Simulation summary

At the DFT (LDA) level, wz-AlN with a cation-site In concentration of 8.33% (fully relaxed Al₄₄In₄N₄₈ supercell, one special quasi-random structure) (remark: the same calculation in r2SCAN+rVV10 missed its lab check) shows a kt^2 of 7.1 %. According to harmonic transition-state theory on r²SCAN+rVV10//rev-vdW-DF2, the dissociation of adsorbed BN into adsorbed B and N on Ru(101̄5) (remark: the same calculation in rev-vdW-DF2 missed its lab check on barriers) has a log10 of the forward rate coefficient in s⁻¹ at 200 °C of -3.3, a log10 of the forward rate coefficient in s⁻¹ at 300 °C of -0.4, a log10 of the forward rate coefficient in s⁻¹ at 400 °C of 1.5 and a log10 of the backward rate constant in site⁻¹ s⁻¹ at 300 °C and unit coverages of -0.3. According to r²SCAN+rVV10, a hydroxylated bixbyite Y₂O₃(111) slab with 3.1 OH_br per nm² plus 4.1 adsorbed HF per nm² (periodic surface cell, 1.94 nm² in area) has an average net charge from Bader analysis per added F atom coordinated by 4 Y and located over 0.6 Å lower than at least one of them of -0.84 e and an avg. F-Y bond length (added F bonded to 4 Y, ≥1 of them over 0.6 Å above it) of 2.355 angstrom. At the PBE0-D3(BJ) level, the gas-phase reaction AlMe2(NHiPr) → AlHMe2 + HN=CMe2 (remark: not checked against measurements; the saddle lies below the separated products) shows a single-step enthalpy barrier at 298 K of 127.6 kJ mol⁻¹ and a one-step entropy change on activation at 298 K and 1 bar of -15 J/(mol K). According to rev-vdW-DF2, CH3CH2CH2CH2 adsorbed on N/Ti-terminated TiN(100) has a smallest bond length between C of the adsorbate and Ti of the surface of 2.21 angstrom and a d_max(C-C) within the adsorbate of 1.53 angstrom. According to DFT-HSE06, the arsenic–vacancy pair moving on the silicon sublattice in Si (path: the lowest for long-range travel, charge 0) (remark: a rival form or path lies close; the same calculation in r2SCAN missed its lab check) has a migration volume (positive if pressure raises the barrier) of -10.0 Å3, a lowest slope of migration energy vs. tensile biaxial strain in the (001) plane among hop orientations of 46 meV/%, a highest slope of migration energy vs. tensile biaxial strain in the (001) plane among hop orientations of 100 meV/%, a minimum strain derivative of the migration barrier over orientations, uniaxial stress along [110] (tensile strain positive) of -66 meV/% and a max. dE_m/dε over orientations (uniaxial stress ∥ [110], tensile ε > 0) of 113 meV/%. At the DFT-PBEsol level, wurtzite AlN with Mg on 8.33% of the cation sites and Sn on 8.33% of the cation sites (stress-free, one quasi-random Al40Mg4Sn4N48 cell, single domain) (remark: not checked against measurements) shows an e33 piezoelectric coefficient of 1.69 C/m², an e31 piezoelectric coefficient of -0.67 C/m², an e15 piezoelectric coefficient of -0.38 C/m² and an e31,f of -1.24 C/m². At the r²SCAN on r²SCAN+rVV10 geometries level, reacted AlCl3 (inserted into a surface bond) on clean C54-TiSi₂(001) (adsorption density 0.64 nm⁻²) (remark: the thin slab distorts; the surface is metastable, as it has a lower form; other products may be lower) shows a work function Φ of the adsorbate/substrate system of 4.27 eV.